- helium–manganese neutral-atom pair in isolation, lowest electronic state found, relative to the separate atoms: scalar-relativistic MP2 (remark: not checked against measurements) interaction energy at a separation of 1.2 Å 6.290 eV, interaction energy at a separation of 1.3 Å 4.497 eV, interaction energy at a separation of 1.4 Å 3.280 eV, interaction energy at a separation of 1.5 Å 2.470 eV, interaction energy at a separation of 1.6 Å 1.913 eV, interaction energy at a separation of 1.8 Å 1.219 eV